* AsSbSeTe2 in C2, I substituting for Se (next to 2 As and 4 Sb), 1 in 6: PBE lattice constant a 7.442 Å, lattice constant b 22.89 Å, lattice constant c 4.187 Å, mean distance from the doped site to its 6 nearest neighbours 3.336 Å, change in volume per atom 5.522 %
* CsO3Cl in P21/m, Se substituting for Cl, 12.5% Se: PBEsol net spin moment of the cell 1 μB, largest spin moment on one atom 0.200 μB
* Hf3TaSe7Te in P3m1, No. 156, Re atom occupying a Ta lattice site (ReTa), 1 in 4: r2SCAN density of states within about 0.4 eV of the Fermi level 0.151 states/eV per atom
* Ba2LaNbO6 in C2/m, No. 12, Ti atom occupying a La lattice site (TiLa), 1 in 4: MACE-MPA-0 (machine-learned potential) substitution energy 0.11 eV
* ordered Sn0.25Si0.25Ge0.5 in Cm, No. 8: r2SCAN elastic Debye temperature 353.2 K
* Na6S5O in P31m, No. 157, neutral vacant S site (VS) (site 2 of 3), 36-atom cell: r2SCAN+D3(BJ)-ATM calculated widest gap near the Fermi level 1.624 eV, calculated gap between filled and empty levels 1.624 eV
* ordered Sn0.25Ge0.75 (11-20) surface in R3m, No. 160, 8.3 Å film, hydrogen-capped: RPBE+D3 ionization potential 4.41 eV
* K2MgZnF6 in I4/mmm, No. 139, Cs atom occupying a K lattice site (CsK), 1 in 6: PBE+D4 substitution energy 0.46 eV
* YSc3B8 in P6/mmm: PBEsol density of states within about 0.4 eV of the Fermi level 0.302 states/eV per atom
* AuCu3-type YIn3 in Pm-3m, No. 221: PBE density of states within about 0.2 eV of the Fermi level 0.464 states/eV per atom
* HfTiSSe3 in Pm, No. 6, nanosheet, 1 layer: PBE+D3(BJ) formation energy -1.18 eV per atom
* ordered Sn0.375Si0.625 in R3, No. 146: PBE volume 22.9 Å³ per atom